Crystal  Space group  System  Theory  Remark  Result
barium iron tantalate  No. 123  +1.5% shear strain between [001] and [110]  LDA  -  density of electronic states g(E) within roughly 0.2 eV on either side of the Fermi level 0.264 states/eV per atom; spin polarization near the Fermi level -42.23 %; maximum atom-resolved spin moment 2.728 μ_B; E<sub>strain</sub> 0.985 meV per atom; τ 1.657 GPa
AgCuAl2  R3m  +2% biaxial strain in the (11-20) plane  r²SCAN  -  density of electronic states g(E) within roughly 0.2 eV on either side of the Fermi level 0.271 states/eV per atom; E<sub>strain</sub> 6.976 meV per atom; average in-plane stress (tensile positive) 3.570 GPa
NiSnAs<sub>2</sub>  No. 160  -2% uniaxial strain along [11-20]  PBE  -  density of electronic states g(E) within roughly 0.2 eV on either side of the Fermi level 0.617 states/eV per atom; average v<sub>F</sub> 5.182 10⁵ m/s; E<sub>strain</sub> 1.303 meV per atom; uniaxial stress σ (positive in tension) -0.931 GPa
ScTaInC  No. 186  +1.6% biaxial strain in the (0001) plane  PBE  -  density of electronic states g(E) within roughly 0.2 eV on either side of the Fermi level 0.272 states/eV per atom
ReNbTe4  P-6m2  at 4 GPa  LDA  -  density of electronic states g(E) within roughly 0.2 eV on either side of the Fermi level 0.807 states/eV per atom
NaMg<sub>4</sub>Sc  No. 216  -1.2% uniaxial strain along [111]  PBEsol  -  density of electronic states g(E) within roughly 0.2 eV on either side of the Fermi level 0.866 states/eV per atom; E<sub>strain</sub> 0.878 meV per atom; uniaxial stress σ (positive in tension) -0.866 GPa
Ge₂TaZr  Pmmm, No. 47  -  r²SCAN  -  density of electronic states g(E) within roughly 0.2 eV on either side of the Fermi level 0.479 states/eV per atom; average v<sub>F</sub> 6.137 10⁵ m/s
HfMoN<sub>2</sub>  No. 187  -  BLYP  -  density of electronic states g(E) within roughly 0.2 eV on either side of the Fermi level 0.653 states/eV per atom
MgGePBi  No. 160  -0.8% uniaxial strain along [1-100]  PBE+SOC  doubtful  density of electronic states g(E) within roughly 0.2 eV on either side of the Fermi level 0.372 states/eV per atom
Cd2LiGe  F-43m  at 3 GPa  PBE  -  density of electronic states g(E) within roughly 0.2 eV on either side of the Fermi level 0.410 states/eV per atom; average v<sub>F</sub> 9.125 10⁵ m/s
TaNbB<sub>2</sub>  No. 166  on the lattice of TaWB2  WC  -  density of electronic states g(E) within roughly 0.2 eV on either side of the Fermi level 0.192 states/eV per atom; average v<sub>F</sub> 6.291 10⁵ m/s
IrRhCo<sub>2</sub>  No. 166  +0.75% shear strain between [0001] and [1-100]  PBE  -  density of electronic states g(E) within roughly 0.2 eV on either side of the Fermi level 1.440 states/eV per atom; average v<sub>F</sub> 3.511 10⁵ m/s; spin polarization near the Fermi level -13.56 %; maximum atom-resolved spin moment 1.570 μ_B
PtAg2H2  Immm  +1.5% uniaxial strain along [010]  LDA (VWN)  -  density of electronic states g(E) within roughly 0.2 eV on either side of the Fermi level 0.164 states/eV per atom
hcp Mg  P63/mmc  -3.6% biaxial strain in the (11-20) plane, other dimensions held  LDA  doubtful  density of electronic states g(E) within roughly 0.2 eV on either side of the Fermi level 0.369 states/eV per atom
Nb<sub>2</sub>VN<sub>3</sub>  No. 71  at 1.5 GPa  WC  -  density of electronic states g(E) within roughly 0.2 eV on either side of the Fermi level 0.590 states/eV per atom; spin polarization near the Fermi level 17.29 %; maximum atom-resolved spin moment 0.815 μ_B
Hf2Ti2NbN5  R3m  +1% biaxial strain in the (0001) plane, other dimensions held  PBE  -  density of electronic states g(E) within roughly 0.2 eV on either side of the Fermi level 0.380 states/eV per atom; E<sub>strain</sub> 3.901 meV per atom; average in-plane stress (tensile positive) 5.933 GPa
HfNi<sub>2</sub>Sb  No. 194  -  r²SCAN  -  density of electronic states g(E) within roughly 0.2 eV on either side of the Fermi level 0.653 states/eV per atom
selenium  No. 55  -  PBEsol  -  density of electronic states g(E) within roughly 0.2 eV on either side of the Fermi level 0.487 states/eV per atom
InBP<sub>2</sub>  No. 156  +2% uniaxial strain along [0001]  r²SCAN  -  density of electronic states g(E) within roughly 0.2 eV on either side of the Fermi level 0.077 states/eV per atom; E<sub>strain</sub> 5.659 meV per atom; uniaxial stress σ (positive in tension) 4.818 GPa
Ba<sub>2</sub>TaSnO<sub>6</sub>  No. 123  -  PBE  doubtful  density of electronic states g(E) within roughly 0.2 eV on either side of the Fermi level 0.103 states/eV per atom
MoPtSe<sub>4</sub>  No. 65  -  vdW-DF  -  density of electronic states g(E) within roughly 0.2 eV on either side of the Fermi level 0.766 states/eV per atom; spin polarization near the Fermi level -5.89 %; maximum atom-resolved spin moment 0.786 μ_B
BaHf<sub>3</sub>O<sub>6</sub>  No. 123  -  PBEsol  doubtful: the cells may be in different spin or electronic states, so their differences needn't come from the stated change  density of electronic states g(E) within roughly 0.2 eV on either side of the Fermi level 0.499 states/eV per atom
niggliite (PtSn)  -  -1.5% uniaxial strain along [0001], other dimensions held  LAK  -  density of electronic states g(E) within roughly 0.2 eV on either side of the Fermi level 0.329 states/eV per atom; average v<sub>F</sub> 11.05 10⁵ m/s
PdNiGeSi  P4mm  -0.8% biaxial strain in the (100) plane  PBE  -  density of electronic states g(E) within roughly 0.2 eV on either side of the Fermi level 0.309 states/eV per atom; E<sub>strain</sub> 0.241 meV per atom; average in-plane stress (tensile positive) -0.718 GPa